{"compound": "tetragonal CuNa5O2S", "space_group": "P4/mmm", "system": "manganese replacing copper, 1/4 substitution", "method": "DFT (r2SCAN)", "unit-cell parameter a [angstrom]": 4.519, "c [angstrom]": 8.148, "average bond length at the dopant site (2 nearest neighbors) [angstrom]": 1.828, "change in cell volume per atom [%]": 0.834}
{"compound": "stannite copper zinc germanium sulfide", "space_group": "I-42m", "system": "chlorine replacing sulfur, doped with 12.5% chlorine", "method": "DFT (r2SCAN)", "unit-cell parameter a [angstrom]": 5.342, "c [angstrom]": 10.78, "average bond length at the dopant site (4 nearest neighbors) [angstrom]": 2.539, "change in cell volume per atom [%]": 3.754}
{"compound": "monoclinic AsB4P2Sb", "space_group": "Cm", "system": "tin replacing arsenic, 1/4 substitution", "method": "DFT (r2SCAN)", "unit-cell parameter a [angstrom]": 11.25, "unit-cell parameter b [angstrom]": 3.369, "c [angstrom]": 5.921, "average bond length at the dopant site (4 nearest neighbors) [angstrom]": 2.243, "change in cell volume per atom [%]": 1.546}
{"compound": "trigonal N2SbU2", "space_group": "P-3m1", "method": "DFT (PBEsol)", "unit-cell parameter a [angstrom]": 3.814, "c [angstrom]": 7.139}
{"compound": "trigonal CNb2Se2", "space_group": "P-3m1", "method": "r²SCAN+D3(BJ)", "unit-cell parameter a [angstrom]": 3.317, "c [angstrom]": 9.030}
{"compound": "B-vanadium(V) oxide", "system": "germanium replacing vanadium, 1/8 substitution", "method": "DFT (r2SCAN)", "unit-cell parameter a [angstrom]": 11.98, "unit-cell parameter b [angstrom]": 4.620, "c [angstrom]": 5.288, "average bond length at the dopant site (3 nearest neighbors) [angstrom]": 1.863, "change in cell volume per atom [%]": -0.251}
{"compound": "tetragonal GaInZn", "space_group": "P4/nmm", "method": "DFT (r2SCAN)", "unit-cell parameter a [angstrom]": 4.097, "c [angstrom]": 7.023, "ρ_calc [g/cc]": 7.040, "mean nearest-neighbor separation [angstrom]": 2.695, "average distance from In to its 5 nearest neighbors [angstrom]": 2.969}
{"compound": "monoclinic As5B4Ga", "space_group": "Cm", "system": "aluminum replacing gallium, 1/5 substitution", "method": "DFT (r2SCAN)", "unit-cell parameter a [angstrom]": 6.077, "unit-cell parameter b [angstrom]": 17.60, "c [angstrom]": 3.487, "average bond length at the dopant site (4 nearest neighbors) [angstrom]": 2.363, "change in cell volume per atom [%]": 0.118}